Computed values

crystal & space group & case & functional & result \\
\hline
CdBa$_{2}$P$_{2}$ & Cmc2$_{1}$, No. 36 & - & r2SCAN & formation energy from the elements -1.07 eV/atom \\
Y2FeC2 & C2/m & +3% biaxial strain in the (001) plane & r2SCAN & mean density of states in a window of roughly ±0.2 eV centred on E$_{F}$ 0.506 states/eV per atom; degree of spin polarisation around E$_{F}$ 3.28 %; largest on-site spin moment 1.312 μB \\